r2SCAN + spin-orbit coupling gives Ga2AuCuTe4 [I-4] a spin-orbit split-off energy of 0.54 eV, a spin splitting of the valence band of 0.00 meV, a coefficient α of the SOC-induced valence-band spin splitting of 0.14 eV Å, a conduction-band spin splitting of 0.00 meV and a coefficient α of the linear-in-k spin splitting in the conduction band of 0.51 eV Å.